Computed values

* C1 Ni1 Sc1 (P4<sub>2</sub>/mmc, No. 131): r²SCAN+rVV10 enthalpy of formation -0.47 eV atom⁻¹